Simulation summary

Compound & Space group & Method & Result \\
\hline
hexagonal PrAuPb & P6$_3$/mmc & r2SCAN meta-GGA & Au–Pb nearest-neighbor distance 2.78 Å; Pr–Au nearest-neighbor distance 3.43 Å \\
orthorhombic ScMg$_2$Pd$_2$Ga & Pmc2$_1$ & r2SCAN meta-GGA & number of electrons in occupied 3d states per Sc atom 1.8; E$_F$-referenced center of mass of the occupied Sc 3d partial DOS -2.23 eV; number of electrons in occupied 4d states per Pd atom 9.4; E$_F$-referenced center of mass of the occupied Pd 4d partial DOS -3.66 eV; number of electrons in occupied 4s states per Ga atom 1.4; E$_F$-referenced center of mass of the occupied Ga 4s partial DOS -6.69 eV \\
monoclinic SrZn$_2$Sn$_2$ & C2/m & r2SCAN meta-GGA & shear modulus μ 34.4 GPa; Young's modulus (Y) 84.7 GPa; Poisson's ratio 0.23; theoretical density 6.17 g cm⁻³; bulk modulus 52.0 GPa; elastic anisotropy (universal index) 0.53 \\
YScSeS & R3m & r2SCAN meta-GGA & real part of the dielectric constant at a wavelength of 633 nm -7.4; ε″(633 nm) 12 \\
orthorhombic V$_3$CrIr$_4$ & Cmmm & r2SCAN meta-GGA & color coordinate L* 82; a* (CIELAB colour) 0.00; colour coordinate b* -1; CIELAB chroma 1 \\
hexagonal MgHfIn & P6$_3$/mmc & r2SCAN meta-GGA & average interband dielectric loss factor ε″ over the 800–2500 nm band 29 \\
orthorhombic LaNi$_3$Pt$_2$ & Cmmm & r2SCAN meta-GGA & E$_f$ -0.60 eV/atom \\
monoclinic Ru$_2$O$_5$ & C2/c & r2SCAN meta-GGA & number of electrons in occupied 4d states per Ru atom 5.6; E$_F$-referenced center of mass of the occupied Ru 4d partial DOS -4.49 eV; number of electrons in occupied 2p states per O atom 4.7; E$_F$-referenced center of mass of the occupied O 2p partial DOS -4.20 eV \\
monoclinic LuTiO$_3$I & C2/m & HSE06 hybrid DFT & calculated smallest direct gap 2.91 eV; calculated energy gap including spin-orbit interaction 2.69 eV; calculated direct band gap with SOC 2.79 eV \\
monoclinic GaAs$_3$O$_9$ & Cc & r2SCAN meta-GGA & EFG V$_{zz}$ (Ga) 0.73 ×10²¹ V/m²; η$_Q$(Ga) 0.72; unsigned quadrupole coupling constant (QCC) of Ga 3.03 MHz; Ga NQR frequency ν$_{NQR}$ (highest line) 1.64 MHz \\
hexagonal Ca$_3$AgGa$_3$Ge$_2$ & P$\bar{6}$2m & r2SCAN meta-GGA & E$_f$ -0.56 eV/atom \\
tetragonal La$_2$AsO$_2$ & I4/mmm & r2SCAN meta-GGA & unsigned quadrupole coupling constant (QCC) of As 199 MHz; As NQR frequency ν$_{NQR}$ (highest line) 99.6 MHz; EFG V$_{zz}$ (O) 0.78 ×10²¹ V/m²; η$_Q$(O) 0.00; unsigned quadrupole coupling constant (QCC) of O 0.482 MHz; O NQR frequency ν$_{NQR}$ (highest line) 0.145 MHz \\
Mg2Ni6N & Fm-3m & r2SCAN meta-GGA & elastic constant C$_{11}$ 221 GPa; elastic constant C$_{12}$ 139 GPa; elastic constant C$_{44}$ 79.1 GPa \\
Na2Gd2Ti3O10 & I4/mmm & r2SCAN shifted to the HSE06 gap & refractive index for 589 nm light polarised normal to the c axis 2.16; n$_c$(589 nm) 2.19 \\
NaMgBeF5 & C2/c & r2SCAN shifted to the HSE06 gap & direct absorption edge (α = 1 μm⁻¹) 9.67 eV; calculated offset of the absorption onset above the band gap 0.15 eV; direct absorption edge (α = 10 μm⁻¹) 10.41 eV; direct absorption coefficient at 589 nm 0.00 per μm; ideal solar conversion efficiency of a 0.5 micron thick PV cell without phonon-assisted absorption 0.0 % \\
Sr2SnBiP & P21/m & r2SCAN+rVV10 & elastic constant C$_{46}$ -6.0 GPa \\